Calculated properties

| crystal | space group | case | method | remark | energy released on relaxing charge state +2 from the equilibrium geometry of charge state +1 to its own [eV] | Huang–Rhys factor on the q = +2 potential energy surface, starting from the q = +1 structure | effective vibrational quantum ħΩ at charge +2 along the generalized coordinate Q between charge states +2 and +1 [meV] | energy released on relaxing charge state +1 from the equilibrium geometry of charge state +2 to its own [eV] | Huang–Rhys factor on the q = +1 potential energy surface, starting from the q = +2 structure | effective vibrational quantum ħΩ at charge +1 along the generalized coordinate Q between charge states +2 and +1 [meV] |
|---|---|---|---|---|---|---|---|---|---|---|
| InGaZnO4 | P2/m | Ga on Zn's site next to a vacancy of O, with its cations ordered, on the O site with 2 Ga + 2 Zn neighbours at a mean 1.99 Å, net spin 1 μB at charge +2 and 0 μB at charge +1, in a metastable form at charge +2 | hybrid DFT (HSE06) | one charge is never the lowest (negative U); the pair isn't bound at some charges; such values missed their lab check | 1.28 | 59 | 18 | 1.12 | 45 | 21 |
| β-Si3N4 | P63/m | Si on N's site next to a vacancy of N, on the N site with 3 Si neighbours at a mean 1.73 Å and the N site with 3 Si neighbours at a mean 1.74 Å, net spin 0 μB at charge +2 and 1 μB at charge +1, in a metastable form at charge +2 | DD-r2SCAN | such values missed their lab check | 1.06 | 24 | 38 | 1.16 | 23 | 44 |